compound; space group; functional; cohesive energy E_c [eV per atom]
KHCl₂; R3̄m; AFQMC; 2.862
carbon dioxide (CO₂); R3̄m; AFQMC; 5.683
ZnGa2SnN4; Pm; AFQMC; 4.123
CsBH₂F₂; Imm2; AFQMC; 3.988